1. amorphous Ta2O5 with 4.7 OH per nm², reaction O-H* + Hf(MeCp)2Me(OMe) → O-Hf(MeCp)2(OMe)* + CH4 (Hf(MeCp)2Me(OMe) = methoxo(methyl)bis(methylcyclopentadienyl)hafnium), 1.27 nm² cell: HSE06-D3(BJ)//r2SCAN+rVV10 (remark: r2SCAN+rVV10 missed its lab check on barriers; one patch of a glass that a learned potential made; the adsorbed molecule has a nearly broken bond; the slab has a lower form) activation barrier (from the adsorbed state) 0.69 eV
2. antipolar Pbca-HfO₂ with 3.12% of the host cations replaced by barium and 1.56% of the oxygen sites left vacant to compensate, stress-free, one quasi-random Hf31BaO63 cell: PBEsol (remark: not checked against measurements) shortest edge of the pseudocubic cell 4.996 Å, middle edge of the pseudocubic cell 5.079 Å, longest edge of the pseudocubic cell 5.242 Å
3. clean W(110) surface, reaction HfCl4 → HfCl3* + Cl* at a full inhibitor layer of butanethiol (bound by BuSH → C4H9* + S* + ½ H2; 2.7 per nm²), 1.48 nm² cell: rev-vdW-DF2//r2SCAN+rVV10 (remark: not checked against measurements; the inhibitors move aside, over an unknown barrier) reaction energy (from the separated reactants to the adsorbed products) -0.67 eV
4. the gas-phase dissociative ionization e⁻ + TaCl4(NH2) → TaCl3(NH2) + Cl⁺ + 2 e⁻: PBE0-D3(BJ)//ωB97X-D3(BJ) (remark: not checked against measurements) thermochemical threshold energy at 0 K 16.88 eV
5. reaction Ta((CH3)3CN)(N(CH3)2)3* → Ta(CH3C(CH2)(CH3)N)(N(CH3)2)3* + H* on Si-terminated TaSi2(10-12): harmonic transition-state theory on r2SCAN+rVV10//rev-vdW-DF2 (remark: the same calculation in rev-vdW-DF2 missed its lab check on barriers) log10 of the forward rate constant in s⁻¹ (200 °C) -1.7, log10 of the forward rate constant in s⁻¹ (300 °C) 0.6, log10 of the forward rate constant in s⁻¹ (400 °C) 2.3, log10 of the backward rate constant in s⁻¹ (300 °C, per site at unit coverages) -3.5, log10 of the reaction probability per collision from the gas (300 °C) -0.3
6. clean Co(0001) surface, surface Co atom (bonded to 9 Co, and to Mo of the adsorbate; 0.1 Å below the adsorbate-free surface's top heavy atom) beside intact adsorbed MoO2Cl2, coverage 1.19 per nm²: r2SCAN ΔSCF on r2SCAN+rVV10 geometries (remark: its lab check passed, but had no case like this; partly dissociated, with a bond stretched by over 18%; its calibration, in a metal, may not carry over; at best metastable, as a reacted form is lower; about the mean of a spin-split line) core-level Co 2p3/2 binding energy (from the Fermi level, calibrated to one measured line) 778.43 eV
7. amorphous In-Zn oxide (In:Zn = 1:3), O atom (bonded to 2 In and 2 Zn; 2.71 Å from the defect) at an O vacancy holding two H (charge 0; as two H on metals; the missing O was bonded to 2 In and 2 Zn; nearest metals Zn at 1.9 Å, Zn at 2.3 Å, In at 2.4 Å, In at 2.6 Å and Zn at 2.7 Å): r2SCAN (remark: not checked against measurements; a learned potential made the glass; includes a lasting rearrangement of the glass; with the core hole its sign may differ) initial-state O 1s binding-energy shift (relative to its element's mean in the defect-free film) -0.17 eV, initial-state O 1s binding-energy shift (relative to the same atom without the defect) 0.13 eV
8. third transition state in the aqueous cleavage of the Si-O bond of Si(CH=CH2)(OH)2-OSiH3 (a cluster model of a low-k film or a silane's monolayer) by water (helped by H3PO4), 3 further explicit waters, etchant at 1 mol/L, associative path; at this point: Si-O breaks and H transfer: ωB97M-V/SMD//B3LYP-D4 Si-O Wiberg bond order (bond to the leaving group) 0.40, intrinsic atomic orbital charge on the central Si 1.76 e, intrinsic atomic orbital charge on the leaving O -0.92 e